Simulation summary

Calculations on Zn2GeSiN4 (Pc) with revPBE+D3 yield a theoretical widest band gap in the vicinity of the Fermi level of 2.798 eV and a theoretical energy gap between occupied and unoccupied states of 2.798 eV.